W(110)-(2×1) with 0.5 ML of O in threefold hollow sites, surface W atom (bonded to 2 O and 10 W, and to O of the adsorbate; 1.1 Å below the adsorbate-free surface's top heavy atom) beside the adsorbed product of the step H2O → OH* + H* (H2O dissociates at a bond to H), coverage 0.88 per nm² by RPBE ΔSCF on r²SCAN+rVV10 geometries (remark: its lab check passed, but had no case like this; the product may have lower forms) -> core-level W 4f7/2 binding energy (from the Fermi level, calibrated to one measured line) 31.90 eV, core-level W 4f7/2 binding-energy shift (relative to the substrate's own line) 0.51 eV
a-SiO2 (4.1 OH/nm²), W atom (in a molecule with no bond to the surface; bonded to 6 Cl) of intact adsorbed WCl6, coverage 0.69 per nm² by PBEsol ΔSCF on r²SCAN+rVV10 geometries (remark: its lab check passed, but had no case like this; one small patch, and a learned potential made the glass; the surface is metastable, as it has a lower form; its calibration, in a metal, may not carry over; less sure, as electrons probably drifted into a level that the hole pulls down; functionals disagree widely; less sure for a transition metal in a compound) -> core-level W 4f7/2 binding energy (from the vacuum level of the adsorbate-free surface, calibrated to one measured line) 41.99 eV
monoclinic HfO2(010) between W(110) electrodes with 5.6 more O per nm², W atom (bonded to 1 H at 1.90 Å, 1 O at 2.30 Å and 7 W at 2.63 to 3.12 Å; bonded to the added H; in the electrode's outer plane) at interstitial H (1.3 Å outside the electrode's outer plane) in a stack by r²SCAN ΔSCF (remark: atoms' shifts narrowly missed their lab check; one small model of the interface) -> core-level W 4f7/2 binding energy (from the Fermi level, calibrated to one measured line) 31.12 eV, core-level W 4f binding-energy shift (relative to the mean line inside the electrode without the defect) 0.03 eV
O(2×2)/Ru(0001) surface with hcp-site O at 1/4 ML coverage, W atom (in F5W; bonded to 5 F, and to O of the surface) of the adsorbed product of the step WF6 → WF5* + F*, coverage 0.99 per nm² by PBEsol ΔSCF on r²SCAN+rVV10 geometries (remark: its lab check passed, but had no case like this; its calibration, in a metal, may not carry over; the product may have lower forms; less sure for a transition metal in a compound) -> core-level W 4f7/2 binding energy (from the Fermi level, calibrated to one measured line) 34.25 eV